First-principles data

MS1 gives BaPbHfZrO6 (F-43m) a conduction-band effective mass of 0.37 m0.
DFT (LDA) predicts that an ultrathin sheet of CuTeSeCl (P21/c) (3 monolayers) has an ionization potential of 5.47 eV.
vdW-DF-C09 predicts that the (10-10) surface of Nb2PdAl3 (P63/mmc) (4.5 Å film) has a DOS within ~0.2 eV of E_F of 0.976 states/eV per atom.
DFT-HSE06 gives Ag7CuAu (Cm) a calculated VBM–CBM gap of 0.00 eV.
MN15-L gives Rb2VMnF6 (Fm-3m) (remark: doubtful) a maximum site-projected spin moment of 4.643 μB.
DFT-r2SCAN predicts that Ti2Pt2InSb (I-42d) has a heat of formation of -0.90 eV atom⁻¹.
DFT-r2SCAN gives neutral B in an interstitial position in Ta7Cr (R-3m) (supercell of 32 atoms) a DOS within ~0.4 eV of E_F of 1.079 states/eV per atom.
DFT-PBEsol gives In substituting for Hg (site 1 of 3) in Hg3S2Se (Cc) (1 in 18) a calculated HOMO-LUMO energy gap ΔE_HL of 0.000 eV.
r2SCAN+SOC gives La2Rh3Hg (R-3m) a DOS within ~0.4 eV of E_F of 0.612 states/eV per atom.
DFT-r2SCAN gives an Ir dopant on a Rh site in RhAl3 (P42/mnm) (substitution level 1/8) a DOS within ~0.4 eV of E_F of 0.199 states/eV per atom.
DFT-PBEsol gives the neutral Ti vacancy (site 1 of 2) in Ti4AlSiC2 (P-6m2) (supercell of 32 atoms) a DOS within ~0.4 eV of E_F of 0.427 states/eV per atom.
PBEsol+DMFT predicts that Ag2NiAlTe4 (C2) has a largest persistent d-electron local moment in the paramagnet of 0.267 μB, a largest unscreened (instantaneous) d-shell local moment of 1.037 μB and an effective mass enhancement of 1.315.
DFT-r2SCAN predicts that a Re dopant on a Ta site in B1 TaC (substitution level 1/16) has a lattice constant a of 4.453 angstrom, a mean distance between the dopant and its 6 nearest neighbours of 2.226 angstrom and a lattice volume change on a per-atom basis of -0.619 %.
r2SCAN+SOC gives the (010) surface of Ti4In (Immm) (3.9 Å film) a work function of 3.62 eV.
MACE-MPA-0 (machine-learned potential) gives the (10-10) surface plane of Zr3PtCu2Al3 (P-62m) (5.7 Å thick film) an E_surf of 1.93 J/m2.
DFT-r2SCAN gives Na2Li2ZrSO3 (Cm) (remark: doubtful) a hole conductivity effective mass (directional harmonic mean) of 0.788 m0.